Computed values

Task: estimate the rev-vdW-DF2 result for Si3H8 adsorbed on Si-terminated PtSi(011) (axes b < a < c) precovered with 4.4 PF3 per nm² (in-plane cell area 1.58 nm²) (remark: the layer has a lower arrangement that the search missed; the search may have missed a lower arrangement of the layer).
Answer: longest Si-H bond length within the adsorbate 1.51 Å and longest Si-Si bond length within the adsorbate 2.35 Å

Q: What does rev-vdW-DF2 give for SiH3Cl adsorbed on Ni/Si-terminated NiSi(111) precovered with 2.6 PF3 per nm² (1.16 nm² cell) (remark: an adsorbed state may be short-lived)?
A: The longest Si-H bond length within the adsorbate is 1.50 Å and the Si-Cl bond length within the adsorbate is 2.07 Å.

Q: What does rev-vdW-DF2 give for Si$_{2}$H$_{6}$* on CoSi$_{2}$(111) (Si-terminated) with 9.0 Cl per nm² pre-adsorbed (in-plane cell area 1.12 nm²) (remark: the surface itself rearranges; may include a further rebuilding of the surface)?
A: The longest Si-H bond length within the adsorbate is 1.50 Å and the Si-Si bond length within the adsorbate is 2.34 Å.